ZnAg₇ (Fm3̄m, #225)
functional: BEEF-vdW
formation energy: -0.01 eV per atom

AuVS₂ (R3̄m, #166), 5 GPa
functional: r²SCAN
calculated energy band gap: 0.00 eV

La₆Sn₃Se₂ (I4/mmm, #139)
functional: r²SCAN
calculated energy band gap: 0.00 eV

cadmium metatantalate (CdTa₂O₆) (P4₂/mnm, #136)
functional: BEEF-vdW
volume: 12.9 Å3/atom